- Pt4S4SeTe3, ultrathin sheet: PET-OMat-S (machine-learned potential) (remark: doubtful: the cell and its end members may not have kept one structure) energy of mixing from PtSSe and PtSTe as such sheets 0.981 meV/atom
- Pt3S3SeTe2, ultrathin sheet: LDA+SOC (remark: doubtful: it includes the strain energy of another functional's geometry) energy of mixing from PtSSe and PtSTe as such sheets -1.395 meV/atom